According to HSE06 on r²SCAN geometries, the (110) antiphase boundary in cubic boron monoarsenide (space group No. 216) (after sliding sideways from the ideal structure, under 2% compressive biaxial strain in the plane, repeated every 30 Å) (remark: not checked against measurements) has a theoretical band-gap shrinkage of 0.092 eV, a ΔEv relative to the perfect crystal of 0.039 eV, a ΔEc relative to the perfect crystal (positive = higher in energy) of -0.053 eV and a theoretical band gap of the perfect crystal of 1.535 eV.

According to TASK on r²SCAN geometries, the embedded four-layer slab with cubic stacking on (0001) in hexagonal gallium monophosphide (space group No. 186) (both faces together, repeated every 57 Å) (remark: not checked against measurements; a shift away from the gap comes only from the repetition) has a theoretical band-gap shrinkage of -0.023 eV, a ΔEv relative to the perfect crystal of -0.011 eV and a ΔEc relative to the perfect crystal (positive = higher in energy) of 0.012 eV.

At the TASK on r²SCAN geometries level, the antiphase boundary on (110) in SiC (space group F-43m) (after sliding sideways from the ideal structure, under 2% compressive biaxial strain in the plane, repeated every 30 Å) (remark: not checked against measurements; a shift away from the gap comes only from the repetition; not converged with the faults' spacing) shows a theoretical band-gap shrinkage of 0.753 eV, a ΔEv relative to the perfect crystal of 0.794 eV and a ΔEc relative to the perfect crystal (positive = higher in energy) of 0.041 eV.

According to TASK on r²SCAN geometries, the I2-type BSF on (0001) in hexagonal indium monoarsenide (space group No. 186) (repeated every 50 Å) (remark: not checked against measurements; a shift away from the gap comes only from the repetition) has a theoretical band-gap shrinkage of 0.011 eV, a ΔEv relative to the perfect crystal of -0.004 eV and a ΔEc relative to the perfect crystal (positive = higher in energy) of -0.015 eV.

According to HSE06 on r²SCAN geometries, the extrinsic stacking fault on (111) in AlAs (space group F-43m) (repeated every 52 Å) (remark: a shift away from the gap comes only from the repetition) has a theoretical band-gap shrinkage of -0.008 eV, a ΔEv relative to the perfect crystal of 0.022 eV and a ΔEc relative to the perfect crystal (positive = higher in energy) of 0.030 eV.

According to HSE06 on r²SCAN geometries, the IDB* configuration of the (10-10) inversion domain boundary in hexagonal indium mononitride (space group No. 186) (repeated every 31 Å) (remark: not checked against measurements; a shift away from the gap comes only from the repetition) has a theoretical band-gap shrinkage of -0.007 eV, a ΔEv relative to the perfect crystal of 0.009 eV and a ΔEc relative to the perfect crystal (positive = higher in energy) of 0.016 eV.

At the HSE06 on r²SCAN geometries level, the (110) antiphase boundary in cubic boron nitride (space group No. 216) (after sliding sideways from the ideal structure, under 3% compressive strain along the plane's normal, counting the work against that constant stress, repeated every 28 Å) (remark: not checked against measurements) shows a theoretical band-gap shrinkage of 1.266 eV, a ΔEv relative to the perfect crystal of 1.226 eV, a ΔEc relative to the perfect crystal (positive = higher in energy) of -0.040 eV and a theoretical band gap of the perfect crystal of 5.593 eV.

At the DFT-r2SCAN level, the four-layer hexagonal inclusion on (111) in cubic cadmium(II) telluride (space group No. 216) (both faces together, repeated every 61 Å) (remark: not checked against measurements; a shift away from the gap comes only from the repetition) shows a theoretical band-gap shrinkage of -0.006 eV, a ΔEv relative to the perfect crystal of 0.007 eV and a ΔEc relative to the perfect crystal (positive = higher in energy) of 0.013 eV.

At the HSE06 on r²SCAN geometries level, the coherent twin interface on the (111) plane in cubic zinc monosulfide (space group No. 216) (a rotation twin, repeated every 34 Å) (remark: not checked against measurements; a shift away from the gap comes only from the repetition) shows a theoretical band-gap shrinkage of -0.005 eV, a ΔEv relative to the perfect crystal of 0.003 eV and a ΔEc relative to the perfect crystal (positive = higher in energy) of 0.007 eV.

At the DFT-r2SCAN level, the intrinsic SF on (111) in cubic elemental silicon (space group No. 227) (under 3% compressive strain along the plane's normal, counting the work against that constant stress, repeated every 52 Å) (remark: not checked against measurements; a shift away from the gap comes only from the repetition) shows a theoretical band-gap shrinkage of 0.000 eV, a ΔEv relative to the perfect crystal of -0.011 eV and a ΔEc relative to the perfect crystal (positive = higher in energy) of -0.011 eV.

At the DFT-r2SCAN level, the I2 stacking fault on (0001) in GaN (space group P63mc) (under 3% tensile strain along the plane's normal, counting the work against that constant stress, repeated every 48 Å) (remark: not checked against measurements) shows a theoretical band-gap shrinkage of 0.042 eV, a ΔEv relative to the perfect crystal of 0.020 eV and a ΔEc relative to the perfect crystal (positive = higher in energy) of -0.022 eV.

According to TASK on r²SCAN geometries, the intrinsic SF on (111) in cubic carbon (space group No. 227) (under 3% tensile strain along the plane's normal, counting the work against that constant stress, repeated every 49 Å) (remark: not checked against measurements; a shift away from the gap comes only from the repetition) has a theoretical band-gap shrinkage of 0.004 eV, a ΔEv relative to the perfect crystal of 0.040 eV and a ΔEc relative to the perfect crystal (positive = higher in energy) of 0.036 eV.